[Meep, on r2SCAN+rVV10] In₃NaRb₂Te₆ [Ibam, no. 72], gap: own, wavelength: 248, period: 100, width: 30, height: 150: wire-grid polarizer extinction ratio at 248 nm = 41.1 dB, pass-axis transmittance of the wire grid at 248 nm = 42 %
[r2SCAN meta-GGA] Ga₂CaBa₅N₆ [P1, no. 1]: crystallographic density Dx = 5.11 g/cc, E_hull (compound itself excluded from the hull) = 37 meV/atom, cohesive energy of the solid = 4.03 eV atom⁻¹
[HSE06 hybrid DFT] IrThSb [F-43m, no. 216]: calculated minimum direct energy gap = 1.07 eV
[r2SCAN meta-GGA] NbTi [Cmmm, no. 65] (remark: the magnetic order is undecided): maximum local magnetic moment = 0.49 μB, magnetization = 0.00 T, absolute DOS spin polarization at EF = 0.00 %